Simulation summary

Within r2SCAN meta-GGA, RuCuAl₄ (space group P4/mmm) is found to have a mean atomic volume of 16.3 Å^3/atom.